First-principles data

We ran ωB97X-D3(BJ) on gaseous Ru(CO)3(PMe3)⁺ (doublet, cation of: tricarbonyl(trimethylphosphine)ruthenium) and found that its spin population on PMe₃ (Hirshfeld) is 0.01.